DFT results

When a surface Ga atom (bonded to 3 N, and to Cl of the adsorbate; 0.1 Å below the adsorbate-free surface's top heavy atom; Ga-N 1.89 to 1.99 Å, Ga-adsorbate Cl 2.25 Å; one of 2 alike) beside intact adsorbed TaCl5 on bare GaN(10-10) (coverage 1.01 per nm²) is calculated with PBEsol ΔSCF on r2SCAN+rVV10 geometries (remark: its lab check passed, but had no case like this; partly dissociated, with a bond stretched by over 18%), the Ga 2p3/2 binding energy shift relative to the substrate peak is 0.87 eV.
When a surface Ga atom (bonded to 5 O; 1.8 Å below the adsorbate-free surface's top heavy atom) beside reacted SiH2I2 (split into SiH2 (on O) and 2 × I (on Ga)) on adsorbate-free β-Ga$_{2}$O$_{3}$(010) (coverage 0.73 × 10¹⁴ cm⁻²) is calculated with r2SCAN ΔSCF on r2SCAN+rVV10 geometries (remark: its lab check passed, but had no case like this; the surface is metastable, as it has a lower form; other products may be lower), the Ga 2p3/2 binding energy shift relative to the substrate peak is 0.72 eV, the Ga 2p3/2 CLS in the initial-state approximation, relative to the substrate peak is 0.76 eV and the screening component of the substrate-referenced gallium 2p3/2 binding-energy shift is -0.04 eV.
When a surface Ga atom (bonded to 3 O, and to N of the adsorbate; 1.1 Å below the adsorbate-free surface's top heavy atom) beside intact adsorbed SiH2(NEt2)2 on InGaZnO$_{4}$ (amorphous, 6.9 surface OH per nm²) (coverage 0.43 × 10¹⁴ cm⁻²) is calculated with HSE06 ΔSCF on r2SCAN+rVV10 geometries (remark: its lab check passed, but had no case like this; one small patch, and a learned potential made the glass; the surface is metastable, as it has a lower form; at best metastable, as a reacted form is lower; a bond of the surface opens), the Ga 2p3/2 binding energy shift relative to the substrate peak is 0.49 eV.
We ran PBEsol ΔSCF on r2SCAN+rVV10 geometries on a surface Ga atom (bonded to 3 As, and to Cl of the adsorbate; 0.3 Å below the adsorbate-free surface's top heavy atom) beside the adsorbed product of the step TiCl4 → TiCl3* + Cl* on bare GaAs(110) (coverage 0.74 per nm²) (remark: its lab check passed, but had no case like this; the product may have lower forms) and found that its Ga 2p3/2 binding energy shift relative to the substrate peak is 0.11 eV.